First-principles data

[r²SCAN] sodium gallium hydride [C2221, orthorhombic]: formation energy = -0.15 eV/atom
[r2SCAN+rVV10] RbAu2Br5Cl2 [C2/c, monoclinic]: formation energy = -0.64 eV/atom
[PBE] NaFeAlH6 [F-43m]: formation energy = 0.06 eV/atom
[r²SCAN] Gd2Th3O9 [P-3m1]: formation energy = -3.99 eV/atom